Crystal, Symmetry, Functional, Remark, Result
ZnSnO3, R32, AM05, -, ε∞ (isotropic average) 4.585; orientationally averaged refractive index in the long-wavelength limit 2.141
tetragonal YAgSe2, "P-421m, #113", GGA-PBEsol, doubtful, ε∞ (isotropic average) 9.600; orientationally averaged refractive index in the long-wavelength limit 3.098
La5Lu3Si8O28, P1, r2SCAN meta-GGA, -, ε∞ (isotropic average) 3.353; orientationally averaged refractive index in the long-wavelength limit 1.831
orthorhombic CsLiCu2Br4, "I222, #23", GGA-PBEsol, -, ε∞ (isotropic average) 3.345; orientationally averaged refractive index in the long-wavelength limit 1.829
SrCa3Au2O4Cl2, Pm, GGA-PBEsol, -, ε∞ (isotropic average) 4.156; orientationally averaged refractive index in the long-wavelength limit 2.039
tetragonal Ca2ZnN2, "I4/mmm, #139", GGA-PBEsol, doubtful, ε∞ (isotropic average) 6.454; orientationally averaged refractive index in the long-wavelength limit 2.540
orthorhombic K2PtI3Br, "Amm2, #38", GGA-PBEsol, doubtful, ε∞ (isotropic average) 3.572; orientationally averaged refractive index in the long-wavelength limit 1.890
cubic LiCaCoH6, "F-43m, #216", DFT-LDA, -, ε∞ (isotropic average) 4.602; orientationally averaged refractive index in the long-wavelength limit 2.145; refractive index difference ne − no 0.000
tetragonal CaMg2CdTe2Se2, "I4/mmm, #139", GGA-PBEsol, doubtful, ε∞ (isotropic average) 8.691; orientationally averaged refractive index in the long-wavelength limit 2.948
tetragonal Mg2SeS, "P4/mmm, #123", GGA-PBEsol, -, ε∞ (isotropic average) 6.020; orientationally averaged refractive index in the long-wavelength limit 2.454; refractive index difference ne − no -0.005
hexagonal BaAlGaO4, "P63, #173", GGA-PBEsol, -, ε∞ (isotropic average) 3.248; orientationally averaged refractive index in the long-wavelength limit 1.802; refractive index difference ne − no -0.006
orthorhombic PbCd3SSe3, "Pmm2, #25", GGA-PBEsol, -, ε∞ (isotropic average) 7.447; orientationally averaged refractive index in the long-wavelength limit 2.729